r2SCAN gives an O atom (bonded to 1 In and 2 Ga at 1.81 to 2.20 Å) in amorphous 2:3:1 indium-gallium-zinc oxide (quenched sample no. 6, free of defects) (remark: such values missed their lab check; a learned potential made the glass) a C_Q (e²qQ/h) of ¹⁷O of -3.65 MHz and an EFG asymmetry parameter η of 0.72. PBEsol on rescaled r2SCAN geometries predicts that a N_i center in cubic Ta (Im-3m) (energetically preferred site, N with 6 neighboring Ta, referenced to N2 gas) (remark: the same calculation in r2SCAN missed its lab check on heats of solution) has an E_sol (no ZPE) of -2.76 eV and an energy of solution corrected for zero-point vibrations using r2SCAN frequencies of -2.74 eV. PBEsol on r2SCAN+rVV10 geometries predicts that a freestanding ZrO2 membrane with (100) faces and 6 cation layers, derived from the centrosymmetric Pbcn polymorph (indexed with a = 5.0 Å, b = 5.6 Å, c = 5.2 Å, coverage of 1 HF per 29 Å² on each surface) (remark: not checked against measurements) has a bulk energy difference ΔE, parent phase minus monoclinic (P21/c) phase of 159.5 meV per cation. r2SCAN on HSE06 geometries gives the (In_Hf–Lu_Hf) defect complex in monoclinic HfO2 (P2_1/c) (charge -1, spin 1/2, about C1 symmetry, nucleus: O with 2 Hf at 2.01 to 2.13 Å and 1 In at 2.11 Å, 2.85 Å from the atom with the most spin) (remark: this charge is never the stable one) an e²qQ/h for ¹⁷O of -2.08 MHz and a spin-up minus spin-down electron count in the atom's Voronoi cell of 0.046 electrons.